First-principles data

When As on Ge's site next to interstitial O in diamond-cubic Ge [Fd-3m] (at the measured lattice, charge +1) is calculated with DFT (r2SCAN) (remark: such values missed their lab check; one k-point can split like atoms by about 0.3 eV), the initial-state Ge 2p binding-energy shift from the perfect crystal (one atom 4.7 Å from the defect's centre) is 0.24 eV, the initial-state Ge 2p binding-energy shift from the perfect crystal (one atom 4.8 Å from the defect's centre) is 0.24 eV, the initial-state Ge 2p binding-energy shift from the perfect crystal (one atom 5.0 Å from the defect's centre) is 0.10 eV and the initial-state Ge 2p binding-energy shift from the perfect crystal (one atom 5.3 Å from the defect's centre) is 0.16 eV.